First-principles data

Formula; Space group; lab value; Functional; Result
sillenite-type bismuth silicon oxide; -; band gap = 3.25 eV (300 K, photocurrent excitation); HSE; "theoretical least direct gap 3.92 eV; theoretical band gap with spin-orbit coupling 3.24 eV"
CaAl(HAsO4)(AsO4)·2H2O; P21; -; HSE; theoretical least direct gap 5.88 eV
Ba3Ta6Si4O26; P-62m; -; HSE; theoretical least direct gap 4.65 eV
Tl2ZrSeS2; P21/m; -; HSE06+D3; "theoretical least direct gap 1.06 eV; theoretical band gap with spin-orbit coupling 1.04 eV; density 7.09 g/cm³; energy above competing phases -8 meV/atom"
Ag2CdSnTe4; I-42m; -; HSE; "theoretical least direct gap 0.61 eV; theoretical band gap with spin-orbit coupling 0.37 eV; density 5.83 g/cm³; energy above competing phases -5 meV/atom"
La3CuGeSe7; P63; band gap = 2.0 eV (hexagonal, approximate value); HSE; "theoretical least direct gap 2.29 eV; density 5.93 g/cm³; energy above competing phases -50 meV/atom"
SrZnAs2O7; P21/c; -; HSE; "theoretical least direct gap 5.17 eV; density 4.47 g/cm³; energy above competing phases 8 meV/atom"
CdGa4P4S; R3m; -; HSE; "theoretical least direct gap 2.41 eV; theoretical band gap with spin-orbit coupling 2.32 eV"
magnesium selenite; Pnma; -; HSE; theoretical least direct gap 5.92 eV
ZnBe3Se4; I-42m; -; HSE; "theoretical least direct gap 3.54 eV; theoretical band gap with spin-orbit coupling 3.39 eV"
MgZnSe2; P-4m2; -; HSE; theoretical least direct gap 2.94 eV
TlRe3Se4Cl2; P-1; -; HSE; theoretical least direct gap 2.35 eV